We ran r2SCAN on a Ca–S defect pair (Ca_Ga–S_N) in GaN (charge state 0) (remark: such values missed their lab check) and found that its ΔE_B(N 1s) relative to the perfect crystal (initial state, mean of 3 atoms 2.6 Å from the defect centre) is -1.14 eV, its initial-state chemical shift of the nitrogen 1s binding energy for one atom 3.8 Å from the centre of the defect, referenced to the perfect lattice is 0.30 eV and its ΔE_B(N 1s) relative to the perfect crystal (initial state, mean of 3 atoms 4.3 Å from the defect centre) is 0.13 eV.
We ran DD-PBE0 on HSE06 geometries on Sn on Ga's site next to a vacancy of Ga in zinc-blende GaAs (F-43m) (charge 0, spin 1, about Cs symmetry, nucleus: As with 3 Ga at 2.44 to 2.46 Å, with the most spin) (remark: probably depends on the cell's size) and found that its Voronoi spin population of the atom is 0.324 electrons.
We ran ωB97M-V/C-PCM//B3LYP-D4 on the Si-Si bond scission of the silicon model cluster SiF3-SiF3 by F⁻ in water (associative attack at 1 molar etchant, with 3 more water molecules included explicitly) (remark: this method missed its lab check) and found that its ΔG‡(25 °C, largest rise from reactants or any earlier minimum) is 46.2 kJ/mol and its log10 of the per-bond transition state theory rate in s⁻¹ at 25 °C in 1 M etchant is 4.7.
When rutile TiO2 codoped with 1 Sb_Ti and 1 N_O per 16 f.u. (lowest-energy supercell configuration found, free of stress, orthorhombic Fmm2, undistorted rutile cell axes a ≤ b, single domain at 0 K, clamped cell) is calculated with r2SCAN+rVV10 with PBEsol's Born charges and ε∞ (remark: this method missed its lab check; a very soft mode makes the permittivity uncertain along one axis; functionals disagree on whether it's polar; the cell is polar, so this may be a frozen ferroelectric's response; undoped rutile TiO2 comes out much too soft), the lowest principal value of the static dielectric constant κ is 195, the median eigenvalue of the static permittivity tensor ε_s is 216 and the static relative permittivity ε_r (maximum principal value) is 980.
We ran binary-encounter-Bethe (BEB) theory on G0W0 levels//ωB97X-D3(BJ) on gaseous MgH(OH) (name: hydrido(hydroxo)magnesium) (remark: not checked against measurements) and found that its total cross section for ionization by electron impact at 100 eV is 5.22 Å², its total cross section for ionization by electron impact at 200 eV is 4.06 Å², its total cross section for ionization by electron impact at 500 eV is 2.36 Å² and its total cross section for ionization by electron impact at 1000 eV is 1.43 Å².
When the band of the Mo-Cl stretch of Cl bonded to Mo (one mode per cell) at the reacting site before the step MoO2Cl* → MoO2* + Cl* (earlier: MoO2Cl2 dissociates at its bond to Cl) on clean p(2×2)-reconstructed Ge(100) surface with asymmetric dimers (1.3 nm² supercell) is calculated with r2SCAN+rVV10 (remark: not checked against measurements), the infrared intensity per cell for polarization perpendicular to the surface is 44 km/mol.
When the band of the O-H stretch of weakly hydrogen-bonded OH bonded to Si (mixed with the O-H stretch of hydrogen-bonded OH bonded to Si; one mode per cell) at the reacting site before the step O-H* + O-Si(nPr)Cl2* → (O)2Si(nPr)Cl* + HCl (earlier: Si(nPr)Cl3 binds at O-H and loses Cl as HCl) on amorphous SiO2 with 4.1 OH per nm² (1.5 nm² cell) is calculated with rev-vdW-DF2 (remark: not checked against measurements; one small patch, and a learned potential made the glass), the infrared intensity per cell for polarization perpendicular to the surface is 1.8 km/mol.
We ran PBEsol on rescaled r2SCAN geometries on a self-supporting film (orientation (111), thickness 0.78 nm) of cubic OsAl (Pm-3m, No. 221) (conduction along [10-1] at 300 K, 9 layers of atoms, each face ending in aluminum) (remark: not checked against measurements) and found that its conductance per unit width in the ballistic limit is 8.00 G₀/nm, its area-normalized ballistic conductance is 0.797 ×10¹⁵ S/m², its ratio of ballistic conductance per cross-sectional area to that of the bulk is 0.581 and its conductivity normalised by its bulk value at the same constant τ is 0.265.
When H2_ad on the IrAl(110) facet terminated by both Al and Ir in the presence of 3.9 preadsorbed aluminum atoms per nm² (1.02 nm² surface supercell) is calculated with RPBE//rev-vdW-DF2 (remark: the same calculation in rev-vdW-DF2 missed its lab check on clean surfaces; it may split as it lands), the adsorption energy penalty vs. the clean surface (positive = weaker binding) is 0.01 eV.
We ran LDA on r2SCAN+rVV10 geometries on a β-Ga2O3 film (C2/m phase, (010) orientation, free-standing, 10 cation layers) (indexed in a 12.2 × 3.0 × 5.8 Å basis, double-sided NH3 adsorption, 3 per side per 69 Å² cell) (remark: not checked against measurements; sensitive to the arrangement of H) and found that its absolute value of the vacuum-level discontinuity across the film is 0.00 eV.
When the transition state in the aqueous cleavage of the Ti-N bond of Ti(OOH)(OH)2-NHTi(OH)3 (a cluster model of titanium nitride in peroxide) by acid hydrolysis with H3O⁺ (3 further explicit waters, etchant at 1 mol/L, hydrolysis; at this point: Ti-N breaks) is calculated with ωB97M-V/SMD//B3LYP-D4, the Wiberg index of the scissile Ti–N bond to the leaving group is 0.19.
We ran r2SCAN on N diffusion along the Σ5 (001) twist grain boundary in fcc Cu (remark: this method missed its lab check; may depend on the cell's width) and found that its interstitial N E_m ∥ [310] is 0.48 eV and its interstitial N E_m ∥ [-130] is 0.49 eV.
We ran HSE06 on a Ga vacancy near the interface of pseudomorphic Al0.25Ga0.75N on GaN(0001) (4.2 Å into the Al0.25Ga0.75N from interface 1, the Ga face, (0001), of GaN against Al0.25Ga0.75N, at a site bonded to 4 N) (remark: one site in one model; this method missed its lab check) and found that its energy of the 0/-1 transition level relative to the valence-band edge of GaN is 1.40 eV, its trap level (0/-1) below E_C of GaN is 1.81 eV, its energy of the 0/-1 transition level relative to the valence-band edge of Al0.25Ga0.75N is 1.58 eV, its trap level (0/-1) below E_C of Al0.25Ga0.75N is 2.13 eV, its energy of the -1/-2 transition level relative to the valence-band edge of GaN is 1.76 eV and its trap level (-1/-2) below E_C of GaN is 1.45 eV.
When a self-supporting film (orientation (110), thickness 1.12 nm) of cubic W (Im-3m, No. 229) (slab of 5 atomic layers, ordered F adlayer (7 atoms/nm²) on the top surface) is calculated with RPBE on rescaled r2SCAN geometries, the DOS at E_F per conductor atom is 0.646 states/(eV atom).
When an O atom (bonded to 4 In; 2.73 Å from the defect) at an O vacancy with one H 2.8 Å away (charge -1; as H on metal; the missing O was bonded to 2 In and 1 Zn; the metals nearest to the vacant site are In at 1.8 Å, Zn at 1.9 Å, In at 2.5 Å, Zn at 2.7 Å and In at 3.6 Å) in amorphous In-Zn-O with In:Zn = 5:1 is calculated with LAK on r2SCAN geometries (remark: such values missed their lab check; a learned potential made the glass; it may ionize in a larger cell; metals trap two of the electrons, and in HSE06 such forms are almost never as stable as charge +1), the nuclear quadrupole coupling constant C_Q of ¹⁷O is 2.04 MHz.
When O trapped at a vacancy of C in NbC (Fm-3m) (O next to 6 Nb, including the vacancy's formation, O taken from H2O with release of H2, removed C referred to the pure element) is calculated with r2SCAN (remark: not checked against measurements; the defect's cell may have distorted, which slightly raises its energy), the solution energy E_sol excluding zero-point energy is -0.54 eV and the solution energy E_sol including zero-point energy is -0.79 eV.
When the aqueous cleavage of the W-O bond of WO2(OH)-OWO2OH (a cluster model of WO3) by HF (4 further explicit waters, etchant at 1 mol/L, a path on which the metal first binds the new group) is calculated with ωB97M-V/SMD//B3LYP-D4 (remark: this method missed its lab check; includes the metal's uptake of water; the metal may hold too few waters; forms with a further bridge, which can be much lower, were left out), the electronic complexation energy (reactant complex minus separated reactants) is -121.4 kJ/mol, the TS1 electronic energy relative to infinitely separated reactants (W-F bond forming, 2 H transfers) is -102.4 kJ/mol, the E_el(intermediate) − E_el(separated reactants) with the bond intact and a new non-H2O ligand on the metal is -164.1 kJ/mol, the second-step (W–O bond scission) transition-state electronic energy relative to the reactants at infinite separation is -100.0 kJ/mol and the ΔE_elec of the product complex vs. separated reactants is -133.1 kJ/mol.
When N at an interstitial site (N_i) in cubic NiSi2 (Fm-3m, No. 225) (P_NH3 = P_H2 = 1 bar, solid solution only, compounds not considered) is calculated with PBEsol on rescaled r2SCAN geometries (remark: not checked against measurements), the log10 of the nitrogen solubility (atoms per host atom) at 100 °C is -29.4, the log10 of the nitrogen solubility (atoms per host atom) at 400 °C is -15.3 and the log10 of the nitrogen solubility (atoms per host atom) at 800 °C is -8.6.
When a Ga atom (bonded to 4 O; 3.13 Å from the defect) at an O vacancy holding one H (charge +1; as H on metal; the missing O was bonded to 2 Ga and 1 Zn; nearest metals Ga at 1.8 Å, Zn at 2.0 Å, Ga at 3.1 Å, Ga at 3.5 Å and Zn at 3.6 Å) in amorphous Ga-Zn-O with Ga:Zn = 1:1 is calculated with r2SCAN (remark: not checked against measurements; a learned potential made the glass; without the cell's charged background, about 0.2 eV higher per unit of positive charge; with the core hole its sign may differ), the initial-state contribution to the Ga 1s binding energy shift from the average over Ga atoms in the defect-free film is 0.48 eV and the ΔE_B(Ga 1s, initial state) with respect to the same site in the defect-free cell is 0.28 eV.
When an O atom (bonded to 1 Si at 1.69 Å and 2 Al at 1.85 to 1.94 Å; 4.7 Å from the defect's centre; 0.8 Å into the amorphous Al2O3 from the interface) at an O vacancy (charge +1; spin moment 1 μB; 2.6 Å into the amorphous Al2O3 from the interface) in a stack of amorphous Al2O3 on amorphous SiO2 is calculated with r2SCAN ΔSCF on HSE06 geometries (remark: atoms' shifts narrowly missed their lab check; one small model of the interface; the mean of any spin-split line), the O 1s core-level shift with respect to the mean binding energy in the interior of a-Al2O3 without the defect is 1.82 eV.
We ran r2SCAN on O interstitial in amorphous In-Zn-O (In:Zn = 1:1) (at a site where it rests at charge 0 as a peroxide ion, with O bonded to Zn at 1.99 Å, Zn at 2.16 Å, In at 2.21 Å, and O bonded to Zn at 2.12 Å, Zn at 2.19 Å, In at 2.30 Å) (remark: a learned potential made the glass; not checked against measurements, and a related check on crystals missed; one site in one model; includes a lasting rearrangement of the glass) and found that its transition level ε(0/-2) measured from the VBM is 0.55 eV.
When TiAl3 (I4/mmm) (D022 structure, in shear on (001) along [010], other stresses relaxed) is calculated with RPBE (remark: the same calculation in r2SCAN missed its lab check), the theoretical strength in shear τ_th (first local maximum of the Cauchy stress) is 14.1 GPa.
When an ordered monolayer of the thiol C12H26S (R-SH → RS* + ½ H2, R = dodecyl) on adsorbate-free Nb(110) surface (molecular coverage 3.72 nm⁻², 2 per periodic cell) is calculated with rev-vdW-DF2 (remark: this kind of calculation missed its lab check; such changes were mostly too negative), the work function difference (coated minus uncoated) is -1.90 eV.
We ran LAK on r2SCAN geometries on Zn2SnO4 (P4122) with Ta on 6.25% of the Zn sites (1.5×10²¹ cm⁻³) (periodic array of neutral dopants, site beside 6 O, at the undoped r2SCAN lattice, site symmetry 1, no spin-orbit coupling) (remark: not checked against measurements; its carriers are neither clearly free nor bound) and found that its ⟨E⟩ − E_VBM of the lowest majority-spin Ta d conduction-band level is 3.12 eV, its bottom of the lowest majority-spin Ta d level in the conduction band, above the valence band edge is 3.00 eV, its upper edge of the lowest majority-spin Ta d band in the conduction band, above the VBM is 3.14 eV, its occupancy of the lowest majority-spin Ta d resonance in the conduction band is 91 % and its Ta site-projected fraction of the lowest majority-channel Ta d-like CB state is 71 %.